First-principles data

monoclinic Ba6AuP2I3 (C2/m)
functional: r2SCAN+rVV10
energy above hull: 39 meV/atom
cohesive energy: 3.89 eV/atom
states at Fermi level: 0.09 per eV per atom
unenhanced Sommerfeld coefficient: 2.6 mJ/(mol K²)
density: 5.04 g/cm³
formation energy with spin-orbit coupling: -1.502 eV/atom

GaWMoO6 (Pc)
functional: r2SCAN+U
energy above hull: 39 meV/atom

tetragonal Sm2BiO2 (I4/mmm)
functional: DFT (r2SCAN)
energy above hull: 0.0 meV/atom
formation energy with spin-orbit coupling: -2.880 eV/atom

As2P (P1)
functional: DFT (r2SCAN)
energy above hull: 65 meV/atom